Calculated properties

Formula; Space group; Case; Method; Remark; Result
samarium rhodium silicide (SmRhSi3); No. 107; Co(Rh) defect, 1 in every 5 substituted; GGA-PBEsol; -; "a-axis lattice constant 4.140 Å; unit cell dimension c 9.745 Å; average bond length at the dopant site (5 nearest neighbors) 2.226 Å; ΔV_atom/V_atom -1.631 %"
MnRh5In4 intermetallic; No. 123; (110) facet, 8.9 Å thick layer; GGA-PBEsol; -; net magnetization 0.40 μB/atom
scandium iridium silicide (ScIr6Si4); No. 187; V(Ir)× defect (4-fold site), 33 atoms per supercell, pure elements as reference; GGA-PBEsol; -; formation energy 1.57 eV
RhNiCuZn; F-43m; (110) surface, 10.2 Å film; r²SCAN; doubtful: the cells may be in different spin or electronic states, so their differences needn't come from the stated change; D(E) averaged from about 0.2 eV below to about 0.2 eV above EF 1.216 states/eV per atom
WAl5 intermetallic; No. 182; Re(W) defect, 1 in every 6 substituted; MS0; -; D(E) averaged from about 0.4 eV below to about 0.4 eV above EF 0.195 states/eV per atom
Sc2PAs(11-20) surface; No. 166; 3.8 Å thick layer; HSE; -; electron affinity (EA) 3.63 eV
Pb3S2Se; Immm; (100) surface, 8.4 Å film; HISS; -; calculated electronic band gap 2.08 eV
ZrPtGe; Pnma; -; GGA-PBEsol; doubtful: the average over energy may be far from the value at the Fermi level itself, and can even change the other way; D(E) averaged from about 0.4 eV below to about 0.4 eV above EF 0.288 states/eV per atom